{"formula": "gas-phase dissociative ionization e⁻ + TiCp(OMe)3 → Ti(OMe)3⁺ + Cp + 2 e⁻", "xc": "r²SCAN-D4//ωB97X-D3(BJ)", "remark": "not checked against measurements", "thermochemical reaction threshold ΔE(0 K) [eV]": 9.48}
{"formula": "the gas-phase dissociative ionization e⁻ + AlHPh → AlH⁺ + Ph + 2 e⁻", "xc": "PBE0-D3(BJ)//ωB97X-D3(BJ)", "remark": "not checked against measurements", "thermochemical reaction threshold ΔE(0 K) [eV]": 10.61}
{"formula": "gas-phase dissociative electron attachment e⁻ + MoCl(NCMe) → MoCl⁻ + MeCN", "case": "NCMe: acetonitrile", "xc": "B2GP-PLYP-D3(BJ)//ωB97X-D3(BJ)", "remark": "not checked against measurements; a ground state's spin is unsure", "thermochemical reaction threshold ΔE(0 K) [eV]": 0.38}
{"formula": "gas-phase dissociative electron attachment e⁻ + Hf(NMe2)3(OMe) → Hf(NMe2)3⁻ + OCH3", "xc": "ωB97M-V//ωB97X-D3(BJ)", "remark": "not checked against measurements", "thermochemical reaction threshold ΔE(0 K) [eV]": 5.18}
{"formula": "gas-phase DEA reaction SnH3F + e⁻ → SnH3⁻ + F", "xc": "r²SCAN-D4//ωB97X-D3(BJ)", "remark": "not checked against measurements", "thermochemical reaction threshold ΔE(0 K) [eV]": 3.12}
{"formula": "gas-phase dissociative electron attachment e⁻ + Ru(PhEt)(C4H6) → Ru(PhEt)⁻ + 1,3-C4H6", "case": "PhEt: ethylbenzene, ligand: butadiene", "xc": "B2GP-PLYP-D3(BJ)//ωB97X-D3(BJ)", "remark": "not checked against measurements", "thermochemical reaction threshold ΔE(0 K) [eV]": 3.47}
{"formula": "formation of rearranged Sn(SiH3)2⁺ from Sn(SiH3)3 by electron impact in the gas phase (other products: SiH3 + 2e⁻)", "xc": "B2GP-PLYP-D3(BJ)//ωB97X-D3(BJ)", "remark": "not checked against measurements", "thermochemical reaction threshold ΔE(0 K) [eV]": 9.35}
{"formula": "the gas-phase dissociative ionization e⁻ + SnMe3(OMe) → SnMe3 + OCH3⁺ (rearranged) + 2 e⁻", "xc": "ωB97M-V//ωB97X-D3(BJ)", "remark": "not checked against measurements", "thermochemical reaction threshold ΔE(0 K) [eV]": 10.65}
{"formula": "gas-phase dissociative electron attachment e⁻ + SeH(NEtMe) → SeH + NEtMe⁻", "xc": "r²SCAN-D4//ωB97X-D3(BJ)", "remark": "not checked against measurements", "thermochemical reaction threshold ΔE(0 K) [eV]": 1.30}
{"formula": "gas-phase dissociative ionization e⁻ + Ga(vinyl)3 → Ga(vinyl)2⁺ + C2H3 + 2 e⁻", "xc": "CCSD(T)//ωB97X-D3(BJ)", "remark": "not checked against measurements", "thermochemical reaction threshold ΔE(0 K) [eV]": 9.80}
{"formula": "gas-phase ion-pair formation e⁻ + Ir(thd)(CO)2 → Ir(thd)(CO)⁻ + CO⁺ + e⁻", "case": "thd: 2,2,6,6-tetramethyl-3,5-heptanedionato", "xc": "r²SCAN-D4//ωB97X-D3(BJ)", "remark": "not checked against measurements", "thermochemical reaction threshold ΔE(0 K) [eV]": 15.33}
{"formula": "the gas-phase dissociative ionization e⁻ + HC3N → NCCC + H⁺ + 2 e⁻", "case": "parent molecule: cyanoacetylene", "xc": "r²SCAN-D4//ωB97X-D3(BJ)", "thermochemical reaction threshold ΔE(0 K) [eV]": 19.25}
{"formula": "electron-impact cracking of NiBr(NH2) gas to Ni(NH2)⁺ + Br + 2e⁻", "xc": "B2GP-PLYP-D3(BJ)//ωB97X-D3(BJ)", "remark": "not checked against measurements", "thermochemical reaction threshold ΔE(0 K) [eV]": 10.75}
{"formula": "gas-phase dissociative electron attachment e⁻ + CF2=C=CF2 → C3F3 + F⁻", "case": "parent molecule: tetrafluoroallene", "xc": "ωB97M-V//ωB97X-D3(BJ)", "remark": "not checked against measurements", "thermochemical reaction threshold ΔE(0 K) [eV]": 1.80}
{"formula": "dipolar dissociation (DD) channel e⁻ + GeFBr2 → Br⁻ + [GeFBr]⁺ + e⁻ (gas phase)", "xc": "CCSD(T)//ωB97X-D3(BJ)", "remark": "not checked against measurements", "thermochemical reaction threshold ΔE(0 K) [eV]": 8.40}
{"formula": "the gas-phase dissociative ionization e⁻ + AlMe2(nPr) → AlMe2⁺ + nPr + 2 e⁻", "xc": "PBE0-D3(BJ)//ωB97X-D3(BJ)", "remark": "not checked against measurements", "thermochemical reaction threshold ΔE(0 K) [eV]": 9.34}
{"formula": "the gas-phase dissociative ionization e⁻ + MoO2(OiPr) → MoO2⁺ + OiPr + 2 e⁻", "xc": "ωB97M-V//ωB97X-D3(BJ)", "remark": "not checked against measurements", "thermochemical reaction threshold ΔE(0 K) [eV]": 13.14}
{"formula": "gas-phase dissociative electron attachment e⁻ + ScMe2(OH) → ScMe(OH)⁻ + CH3", "xc": "r²SCAN-D4//ωB97X-D3(BJ)", "remark": "not checked against measurements", "thermochemical reaction threshold ΔE(0 K) [eV]": 2.04}
{"formula": "the gas-phase dissociative electron attachment e⁻ + SbH2(NCO) → SbH(NCO) + H⁻", "xc": "PBE0-D3(BJ)//ωB97X-D3(BJ)", "remark": "not checked against measurements", "thermochemical reaction threshold ΔE(0 K) [eV]": 2.02}
{"formula": "the gas-phase ion-pair formation e⁻ + VMe → V⁺ + CH3⁻ + e⁻", "xc": "B2GP-PLYP-D3(BJ)//ωB97X-D3(BJ)", "remark": "not checked against measurements", "thermochemical reaction threshold ΔE(0 K) [eV]": 8.81}
{"formula": "the gas-phase ion-pair formation e⁻ + Al(nPr)Cl → Al(nPr)⁺ + Cl⁻ + e⁻", "xc": "r²SCAN-D4//ωB97X-D3(BJ)", "remark": "not checked against measurements", "thermochemical reaction threshold ΔE(0 K) [eV]": 7.55}
{"formula": "gas-phase dissociative ionization e⁻ + HfCl4(py) → HfCl4 + pyridine⁺ + 2 e⁻", "case": "py: pyridine", "xc": "PBE0-D3(BJ)//ωB97X-D3(BJ)", "remark": "not checked against measurements", "thermochemical reaction threshold ΔE(0 K) [eV]": 9.93}
{"formula": "electron-impact production of Cl⁺ from gaseous MoCl with neutral Mo and 2 free electrons in the final state", "xc": "r²SCAN-D4//ωB97X-D3(BJ)", "remark": "not checked against measurements", "thermochemical reaction threshold ΔE(0 K) [eV]": 16.80}
{"formula": "gas-phase dissociative electron attachment e⁻ + GaMe2Br → GaMeBr + CH3⁻", "xc": "CCSD(T)//ωB97X-D3(BJ)", "remark": "not checked against measurements", "thermochemical reaction threshold ΔE(0 K) [eV]": 3.15}
{"formula": "Br⁻ production by DEA to gas-phase SnClBr with SnCl as the neutral fragment", "xc": "ωB97M-V//ωB97X-D3(BJ)", "remark": "not checked against measurements", "thermochemical reaction threshold ΔE(0 K) [eV]": 0.04}
{"formula": "gas-phase dissociative electron attachment e⁻ + SnMeI3 → SnMeI2 + I⁻", "xc": "B2GP-PLYP-D3(BJ)//ωB97X-D3(BJ)", "remark": "not checked against measurements", "thermochemical reaction threshold ΔE(0 K) [eV]": -0.34}
{"formula": "process C2F3I(g) + e⁻ → C2F3(g) + I⁺(g) + 2e⁻", "case": "parent molecule: trifluoroiodoethylene", "xc": "CCSD(T)//ωB97X-D3(BJ)", "thermochemical reaction threshold ΔE(0 K) [eV]": 13.12}
{"formula": "the gas-phase dissociative ionization e⁻ + HfH2Cl2 → HfH2Cl⁺ + Cl + 2 e⁻", "xc": "PBE0-D3(BJ)//ωB97X-D3(BJ)", "remark": "not checked against measurements", "thermochemical reaction threshold ΔE(0 K) [eV]": 12.87}
{"formula": "dipolar dissociation (DD) channel e⁻ + BHCl → H⁻ + [BCl]⁺ + e⁻ (gas phase)", "xc": "r²SCAN-D4//ωB97X-D3(BJ)", "remark": "not checked against measurements", "thermochemical reaction threshold ΔE(0 K) [eV]": 11.88}
{"formula": "gas-phase ion-pair formation e⁻ + GeH3Ph → GeH3⁻ + Ph⁺ + e⁻", "xc": "CCSD(T)//ωB97X-D3(BJ)", "remark": "not checked against measurements", "thermochemical reaction threshold ΔE(0 K) [eV]": 10.40}
{"formula": "gas-phase dipolar dissociation e⁻ + Mo(CO)2(NH3) → Mo(CO)2⁻ + NH3⁺ + e⁻", "xc": "B2GP-PLYP-D3(BJ)//ωB97X-D3(BJ)", "remark": "not checked against measurements; a ground state's spin is unsure", "thermochemical reaction threshold ΔE(0 K) [eV]": 10.16}
{"formula": "Cl⁻ production by DEA to gas-phase SiCl2Br with SiClBr as the neutral fragment", "xc": "CCSD(T)//ωB97X-D3(BJ)", "remark": "not checked against measurements", "thermochemical reaction threshold ΔE(0 K) [eV]": -0.73}